Simulation summary

amorphous indium-gallium oxide (2:1 In:Ga), Ga atom (bonded to 5 O; 3.06 Å from the defect) at an O vacancy holding one H (charge +1; as H on metal; the missing O was bonded to 2 In and 1 Ga; nearest metals In at 2.0 Å, In at 2.1 Å, Ga at 2.8 Å, In at 3.1 Å and Ga at 3.2 Å); LAK on r2SCAN geometries (remark: such values missed their lab check; a learned potential made the glass; includes a lasting rearrangement of the glass); quadrupole coupling C_Q of ⁷¹Ga: -8.2 MHz
Hf0.5Zr0.5O2 (orthorhombic, (100) orientation) on SiO2 (amorphous), Zr atom (bonded to 7 O at 2.03 to 2.37 Å; 6.3 Å into the orthorhombic Hf0.5Zr0.5O2 from the interface) in a stack; hybrid DFT (HSE06) (remark: one small model of the interface; the alloy is an ordered stand-in); intrinsic-atomic-orbital (IAO) charge of Zr (ground state): 1.61 e
gas-phase reaction Pt(mmp)2 → Pt(mmp) + mmp, mmp: 1-methoxy-2-methyl-2-propoxo; a collision-limit estimate on r2SCAN-D4//PBE0-D3(BJ) (remark: not checked against measurements); log10 of an upper bound on the high-pressure rate constant in s⁻¹ (200 °C): -20.1; log10 of an upper bound on the high-pressure rate constant in s⁻¹ (300 °C): -12.7; log10 of an upper bound on the high-pressure rate constant in s⁻¹ (400 °C): -7.4
Ce-doped o-ZrO2 (Pca2₁) at 6.25% of the cation sites, with the dopants layered in successive adjacent cation planes perpendicular to b, unclamped Zr30Ce2O64 supercell, homogeneous polarization inversion that interconverts the polar and nonpolar layers; r2SCAN+rVV10 (remark: this method missed its lab check; real films switch at far lower fields); intrinsic coercive field from the path's steepest slope (forward): 9.2 MV/cm; intrinsic coercive field from the path's steepest slope (backward): 9.3 MV/cm
the reaction cyclo[CCCH2CH2CHCHCH2CH]* + O* → cyclo[CCCH2CH2CCHCH2CH]* + OH* on Ru(0001); r2SCAN+rVV10//rev-vdW-DF2 (remark: the same calculation in rev-vdW-DF2 missed its lab check); activation barrier from the separately adsorbed reactants: 1.54 eV
non-crystalline Si3N4 with surface concentrations [NH2] = 4.3 nm⁻² and [NH] = 4.3 nm⁻², etch step (*N)3Si(NH2) + HF(g) + H2O(g) → (*N)2SiF(NH2) + *NH + H2O(g) (HF breaking the Si-N back bond, with H2O as the proton's relay), reaction site: Si, initial bonds to N: 1.72, 1.75, 1.77 and 1.77 Å, bond broken: 1.77 Å, cell area: 1.16 nm²; HSE06-D3(BJ)//r2SCAN+rVV10 (remark: its edge-sharing tetrahedra may be unusually reactive; one patch of a glass that a learned potential made; one site of one small amorphous model; the surface is metastable, as it has a lower form); calculated gap of the thin slab with its surface states (after the step, with any gaseous product gone): 4.51 eV; highest occupied level of the slab (after the step, with any gaseous product gone, relative to vacuum): -5.32 eV; lowest unoccupied level of the slab (after the step, with any gaseous product gone, relative to vacuum): -0.81 eV
hydroxylated (0001) slab of hexagonal La2O3 bearing 10.0 OH per square nanometer of surface, reaction O-H* + MoO2Cl2 → O-MoO2Cl* + HCl (first ligand exchange), periodic surface cell, 1.20 nm²; RPBE//r2SCAN+rVV10 (remark: not checked against measurements); reaction energy (from the separated reactants to the separated products): -0.69 eV; reaction energy (from the separated reactants to the separated products, at the best site found): -0.52 eV; reaction energy (from the separated reactants to the adsorbed products, before desorption): -0.76 eV; desorption energy of the gaseous product: 0.08 eV
gas-phase reaction Al(CH3CH(CH2)CH3)2Cl → AlH(CH3CH(CH2)CH3)Cl + CH3C(CH2)CH3; CCSD(T)//PBE0-D3(BJ) (remark: the same calculation in ωB97M-V missed its lab check); reaction enthalpy at 298 K: 107.1 kJ/mol